First-principles data

RbSrF3 (R3c) by r2SCAN meta-GGA -> net moment 0.0 μB/atom